{"compound": "YAl3N4", "space_group": "Cm", "system": "Ni substituting for Al (NiAl), an ordered alloy, on the 2a site with 4 N neighbours at a mean 1.96 Å", "method": "DFT-HSE06", "remark": "less sure for a partly filled d or f shell; the carriers may be the host's own; a charge may not be stable; the host's gap may be too narrow; this method missed its lab check", "(+4/+3) transition level above the valence band [eV]": 0.35, "(+4/+3) transition level below the conduction band [eV]": 3.39}
{"compound": "zincblende Si0.5Ge0.5", "system": "Fe substituting for Si (FeSi), an ordered alloy, net spin 5 μB at charge -1 and 4 μB at charge -2", "method": "DD-r²SCAN", "(−1/−2) double acceptor level above the valence band [eV]": 1.02, "(−1/−2) double acceptor level below the conduction band [eV]": 0.08}
{"compound": "I_Se defect in a free-standing 2H-WSe2 monolayer", "method": "r²SCAN+rVV10 with spin–orbit coupling", "remark": "such values missed their lab check", "(+1/0) donor level above the valence band [eV]": 0.83, "(+1/0) donor level below the conduction band [eV]": 0.58, "defect level ε(+1/0) with respect to the vacuum level [eV]": -4.26, "(0/−1) acceptor level above the valence band [eV]": 1.62, "(0/−1) acceptor level below the conduction band [eV]": -0.20, "defect level ε(0/-1) with respect to the vacuum level [eV]": -3.47}
{"compound": "single Sn atom adsorbed on free-standing puckered SnS monolayer", "method": "r²SCAN+rVV10 with spin–orbit coupling", "remark": "an unsure charge correction; such values missed their lab check", "(−1/−2) double acceptor level above the valence band [eV]": 1.73, "(−1/−2) double acceptor level below the conduction band [eV]": 0.05, "defect level ε(-1/-2) with respect to the vacuum level [eV]": -3.23}
{"compound": "α-Al2O3", "space_group": "R-3c", "system": "interstitial Ni, in its lowest form at each charge", "method": "DFT-r2SCAN", "remark": "not checked against measurements", "(+1/0) donor level above the valence band [eV]": 5.00, "pressure dependence of the (+1/0) level above E_V, d(E_T − E_V)/dP [meV/GPa]": 12, "shift per unit pressure of the (+1/0) trap depth measured from the conduction band edge, E_C − E_T [meV/GPa]": 38}
{"compound": "zincblende gallium phosphide", "space_group": "F-43m", "system": "Li substituting for Ga (LiGa), in its lowest form at each charge", "method": "DFT-r2SCAN", "remark": "not checked against measurements", "(−1/−2) double acceptor level above the valence band [eV]": 0.30, "pressure dependence of the (-1/-2) level above E_V, d(E_T − E_V)/dP [meV/GPa]": -2, "shift per unit pressure of the (-1/-2) trap depth measured from the conduction band edge, E_C − E_T [meV/GPa]": -17}
{"compound": "interstitial platinum within the layer of free-standing single-layer 2H-MoS2", "method": "r²SCAN+rVV10", "remark": "the same atoms are lower as another defect; such values missed their lab check", "(+2/+1) double donor level above the valence band [eV]": -0.23, "(+2/+1) double donor level below the conduction band [eV]": 2.00, "defect level ε(+2/+1) with respect to the vacuum level [eV]": -6.39, "(+1/0) donor level above the valence band [eV]": 0.78, "(+1/0) donor level below the conduction band [eV]": 0.99, "defect level ε(+1/0) with respect to the vacuum level [eV]": -5.38}
{"compound": "substitutional Hf on the Se site in freestanding 1T-HfSe2 monolayer", "method": "r²SCAN+rVV10", "remark": "such values missed their lab check", "(+2/+1) double donor level above the valence band [eV]": 0.34, "(+2/+1) double donor level below the conduction band [eV]": 0.61, "defect level ε(+2/+1) with respect to the vacuum level [eV]": -5.55, "(−1/−2) double acceptor level above the valence band [eV]": 1.40, "(−1/−2) double acceptor level below the conduction band [eV]": -0.45, "defect level ε(-1/-2) with respect to the vacuum level [eV]": -4.50}